| formula | symmetry | method | ∂E_g/∂p [meV/GPa] | computed hydrostatic deformation potential of the gap (dE_g/dlnV) [eV] | computed a_V (lowest direct gap) [eV] | bulk modulus B [GPa] |
|---|---|---|---|---|---|---|
| HgCd₂S₃ | Cc, no. 9 | r2SCAN+rVV10 | 30.4 | -1.91 | -1.91 | 62.7 |
| SiI₃ | R-3, no. 148 | r2SCAN+rVV10 | -194 | 1.71 | 1.07 | 8.8 |
| TiRuIrGa | F-43m, no. 216 | r2SCAN | 1.7 | -0.43 | -0.69 | 248 |
| Li2CaSiS4 | I-42m | r2SCAN | -11.4 | 0.54 | 0.54 | 47.7 |